compound	symmetry	system	method	lattice constant a [Å]	lattice parameter b [Å]	unit-cell edge length c [Å]	density [g/cc]	average nearest-neighbor distance [Å]	shortest center-to-vertex distance in the As coordination polyhedron [Å]
Ga2Al4N3As3	Cm	-2% uniaxial strain along [010]	DFT (r2SCAN)	18.75	3.463	6.219	4.484	2.058	2.304